DFT (r2SCAN) gives Ba2Cd2In in Immm an electron-phonon resistivity at 300 K of 100 μΩ-cm.
DFT (r2SCAN) predicts that TaWMo4 in P-3m1 has an electron-phonon resistivity at 300 K of 5 μΩ-cm.
DFT (PBEsol) gives the molybdenum cobalt silicide MoCoSi in No. 189 (remark: doubtful) an electron-phonon resistivity at 300 K of 123 μΩ-cm.
DFT (PBEsol) gives NbRuN2 in Pmc21 an electron-phonon resistivity at 300 K of 76 μΩ-cm.